## HfGeSi4N8 in Pm
r2SCAN0 results
remark: doubtful: it includes the strain energy of another functional's geometry
enthalpy of mixing ΔH_mix from the Pm end members GeSi2N4 and HfSi2N4: 22.16 meV/atom